Computed values

When TiO2 [#227] is calculated with r²SCAN, the theoretical VBM–CBM gap is 3.8 eV. Experiment gives TiO2 (anatase, I41/amd) a band gap of 3.3 eV (298 K, stated as direct).